First-principles data

1. Y₇Si₃ (yttrium silicide) (space group #186): r2SCAN (remark: the magnetic order is undecided) magnetic moment 0.24 μB per atom
2. Ta-Bi compound Ta₃Bi₅ (space group #11): r2SCAN+rVV10 magnetic moment 0.00 μB per atom